Within DD-PBE0, hydrogen interstitial (H_i) in a-In-W-Zn-O with In:W:Zn = 3:1:2 (simulation cell of 155 atoms, sample ID 2, Fermi level at the conduction band bottom, energies vs. ½H2) (remark: a learned potential made the glass; not checked against measurements; includes a lasting rearrangement of the glass) is found to have an E_form at the most stable site (OH beside 2 trapped e⁻, q = -1) of -1.36 eV. Within HISS, hydrogen interstitial (H_i) in a-In-Sn-Zn-O with In:Sn:Zn = 1:1:1 (simulation cell of 150 atoms, sample ID 2, Fermi level at the conduction band bottom, energies vs. ½H2) (remark: a learned potential made the glass; not checked against measurements) is found to have a minimum formation energy among the sites for charge +1 of -1.55 eV and an E_form at the most stable site (q = -1, hydride only for q = -1) of 0.42 eV. interstitial H in amorphous In-Ga-Zn oxide (In:Ga:Zn = 2:1:1) (171-atom sample no. 3, Fermi level at the conduction band minimum, against ½H2) was studied in HISS (remark: a learned potential made the glass; not checked against measurements), where its E_form at the most stable site (OH beside 2 trapped e⁻, q = -1) equals 0.07 eV. Within DD-PBE0, amorphous SnO2 containing an H_i defect (simulation cell of 156 atoms, sample ID 5, Fermi level at the conduction band bottom, energies vs. ½H2) (remark: a learned potential made the glass; not checked against measurements) is found to have a minimum formation energy among the sites for charge +1 of -1.35 eV, an E_form at the most stable site (q = -1, hydride only for q = -1) of 0.64 eV and an E_form at the most stable site (OH beside 2 trapped e⁻, q = -1) of -0.64 eV. interstitial H in amorphous InGaZnO4 of low density (5.53 g/cm³) (168-atom sample no. 4, Fermi level at the conduction band minimum, against ½H2) was studied in HISS (remark: a learned potential made the glass; not checked against measurements), where its minimum formation energy among the sites for charge +1 equals -0.78 eV. Within r²SCAN, interstitial H in amorphous In-Si-Zn oxide (In:Si:Zn = 3:1:2) (145-atom sample no. 5, Fermi level at the conduction band minimum, against ½H2) (remark: a learned potential made the glass; not checked against measurements; includes a lasting rearrangement of the glass) is found to have an E_form at the most stable site (OH beside 2 trapped e⁻, q = -1) of -0.02 eV. amorphous indium tungsten oxide (In:W = 5:1 in atomic ratio) with interstitial hydrogen (simulation cell of 165 atoms, sample ID 5, Fermi level at the conduction band bottom, energies vs. ½H2) was studied in HSE06 (remark: a learned potential made the glass; not checked against measurements), where its minimum formation energy among the sites for charge +1 equals -0.73 eV, its E_form at the most stable site (q = -1, hydride only for q = -1) equals 0.42 eV and its E_form at the most stable site (OH beside 2 trapped e⁻, q = -1) equals -0.22 eV.